Calculated properties

RPBE at r2SCAN's lattice gives a pair made of a C-for-N substitution and a vacant N site in c-boron nitride (defect charge +1, Cs point symmetry) a minimum C-B bond distance at the defect site of 1.493 angstrom.